{"compound": "C₁₂H₁₃N₃O₆", "space_group": "P2₁", "method": "HSE06 hybrid DFT", "calculated direct band gap [eV]": 3.18, "calculated electronic band gap E_g with SOC included [eV]": 3.11}
{"compound": "ordered TlSe₀.₅S₀.₅", "space_group": "Fmmm", "method": "HSE06 hybrid DFT", "calculated direct band gap [eV]": 1.28, "calculated electronic band gap E_g with SOC included [eV]": 0.66, "calculated minimum vertical band gap in the presence of SOC [eV]": 1.04}